Calculated properties

PdGeF₆ [R3̄m]
functional: MS0
remark: doubtful: it relaxed to a cell whose proportions differ from the given one's by over 8%
average volume per atom: 15 Å³ per atom

WRuNi₂ intermetallic [I4/mmm]
functional: HSE06
remark: doubtful: it includes the strain energy of another functional's geometry
E_form: 0.1 eV atom⁻¹

W₅TaN₆ (tungsten tantalum nitride) [P3m1]
functional: rMS-RPBEl
near-Fermi-level density of states (DOS, window half-width ≈ 0.4 eV): 0.664 states/eV per atom

AgTlGeBr₆ [P312]
functional: r2SCAN
directionally averaged hole effective mass (harmonic mean): 1.000 m0

InGaPSb [Pmm2]
functional: PBEsol
lowest zone-center optical phonon frequency (negative if imaginary): 28.76 1/cm

CdN₆ (cadmium nitride) [C2]
functional: PBEsol
static dielectric constant ε0: 8

Zr₃C₂ (zirconium carbide) [R3̄c]
functional: PBEsol
C33: 337.5 GPa
C44: 96.55 GPa
Hill-averaged Poisson ratio: 0.305
polycrystalline longitudinal sound velocity: 6.714 km s⁻¹
polycrystalline transverse sound velocity: 3.557 km s⁻¹
θD from the mean sound velocity: 479.2 K

cubic cadmium peroxide, -3.6% (110) biaxial strain
functional: r2SCAN+D3(BJ)
lowest zone-center optical phonon frequency (negative if imaginary): 68.20 1/cm
average ε∞: 3.904
long-wavelength index of refraction (isotropic average): 1.976

Sc₄Pd₃PtBi₄ intermetallic [P4̄3m]
functional: HSE06
lowest zone-center optical phonon frequency (negative if imaginary): 72.59 1/cm

CaPbZr₂O₆ (calcium lead zirconium oxide) [Imm2]
functional: PBEsol
directionally averaged hole effective mass (harmonic mean): 1.780 m0
highest zone-center phonon frequency of the computed cell: 769.3 1/cm

KCu₃SSe [P3m1]
functional: LDA
E_form: -0.4 eV atom⁻¹

CdCuOS [P4/nmm]
functional: PBEsol+SOC
near-Fermi-level density of states (DOS, window half-width ≈ 0.2 eV): 0.312 states/eV per atom